Crystal  Symmetry  Method  L* value  CIE 1976 a* coordinate  Yellowness (b*)  C* (CIELAB color)
Y2Cu4Ga3Si  P-4m2  r2SCAN  77  4  3  5
ZrPd3Au2  Cmmm  r2SCAN  78  0.00  -1  1
CaScMgPt2  I-4m2  r2SCAN  71  0.00  3  3
Pt2Zn  I4/mmm  r2SCAN  82  1  6  6
SrPt2Au4  I4/mmm  r2SCAN  77  5  5  7
BaCa2Ga2  I4/mmm  r2SCAN  77  2  4  5
Zr5TiN6  C2/m  r2SCAN  94  -3  16  16
Ba2Pt4ZnSb3  P-4m2  r2SCAN  78  -2  14  14
BaSr2Mg2In2  R-3m  r2SCAN  77  1  4  4
ZrRh3Si2  C2/m  r2SCAN  78  -1  4  4
Mg3Rh2IrIn3  P-62m  r2SCAN  76  -4  7  8
BaCu2Al5  Immm  r2SCAN  83  -1  -1  1